Simulation summary

According to r²SCAN, the (110) perovskite-type YRh₃B surface (Pm3̄m) (YRhB termination above 2 Rh and, on the other side, 2 Rh termination above YRhB) has an average surface formation energy of 2.26 J/m² and a half the trace of the mean surface stress tensor (tensile positive) of 1.4 N/m.
At the HSE level, the (301) In₂GeS₄ surface (Pnma) (2 S termination above 2 S and In, from the bulk band edges) shows an ionisation energy of 6.2 eV.
At the HSE level, Al on Ge's site next to Sn on Ge's site in diamond-cubic Ge (Fd-3m) shows a complex binding energy (E_F at the VBM, positive if bound) of -0.14 eV, a complex binding energy (E_F at midgap, positive if bound) of -0.14 eV, a complex binding energy (E_F at the CBM, positive if bound) of -0.14 eV and a complex binding energy (neutral pair from neutral constituents, positive if bound) of -0.14 eV.
According to r²SCAN+rVV10, CrTeCl (P3m1) has a net magnetic moment of the monolayer of 3 μB per formula unit, a layer thickness d (between outermost atomic centres) of 2.97 Å, a single-layer strain on separation from the parent crystal of -0.2 %, a repeat distance per layer in the bulk of 6.21 Å and a shortest interlayer contact of 3.66 Å.